Simulation summary

The (110) surface of zinc-blende CdSe in F-43m (4.3 Å film) was studied in PET-OMat-S (machine-learned potential), where its specific surface energy equals 0.2 J/m2.

The (11-20) surface plane of Ag2Ca4GaZn in #166 (film 7.7 angstroms in thickness) was studied in DFT (PBEsol), where its specific surface energy equals 0.8 J/m2.

The (100) surface plane of AuI6Tl in #12 (film 14.4 angstroms in thickness) was studied in DFT (PBEsol), where its specific surface energy equals 0.2 J/m2.

The (100) surface of FePt2Ga in I4/mmm (7.8 Å film) was studied in SCAN+rVV10 (remark: doubtful: it includes the strain energy of another functional's geometry), where its specific surface energy equals 2.2 J/m2.

Within r2SCAN meta-GGA, the (010) surface plane of Na2S3U in #12 (film 5.9 angstroms in thickness) (remark: doubtful: it includes the strain energy of another functional's geometry) is found to have a specific surface energy of 1.3 J/m2.

The (001) surface plane of CdGeO3 in #15 (film 10.5 angstroms in thickness) was studied in N12-SX (remark: doubtful: it includes the strain energy of another functional's geometry), where its specific surface energy equals 0.8 J/m2.

Within r2SCAN meta-GGA, the (001) surface plane of Ta2TiW4 in #12 (film 7.1 angstroms in thickness) is found to have a specific surface energy of 3.6 J/m2.

Within HSE06 hybrid DFT, the (11-20) surface of CaMgAu4In2 in R-3m (9.5 Å film) (remark: doubtful: it includes the strain energy of another functional's geometry) is found to have a specific surface energy of 0.7 J/m2.

Within DFT (PBEsol), the (100) surface plane of Rh2Ti in #62 (film 10.5 angstroms in thickness) is found to have a specific surface energy of 2.7 J/m2.

Within r2SCAN meta-GGA, the (101) surface plane of InPu in #123 (film 10.5 angstroms in thickness) (remark: doubtful: it includes the strain energy of another functional's geometry) is found to have a specific surface energy of 0.8 J/m2.

The (001) surface plane of CrV3W in #12 (film 17.5 angstroms in thickness) was studied in r2SCAN+rVV10 (remark: doubtful: it includes the strain energy of another functional's geometry), where its specific surface energy equals 3.4 J/m2.

Within DFT (PBEsol), the (100) surface plane of Al4Pu in #74 (film 4.4 angstroms in thickness) (remark: not the ground state) is found to have a specific surface energy of 1.4 J/m2.

Within DFT (PBEsol), the (101) surface plane of BiCsSr in #129 (film 9.6 angstroms in thickness) is found to have a specific surface energy of 0.3 J/m2.

The (111) surface plane of L12 MgPt3 (film 6.8 angstroms in thickness) was studied in r2SCAN+SOC, where its specific surface energy equals 1.7 J/m2.

Within PET-OMAD-S (machine-learned potential), the (100) surface plane of HgSe in #31 (film 9.8 angstroms in thickness) is found to have a specific surface energy of 0.0 J/m2.

The (10-10) surface of TaW6 in R-3 (10.3 Å film) was studied in r2SCAN meta-GGA, where its specific surface energy equals 3.7 J/m2.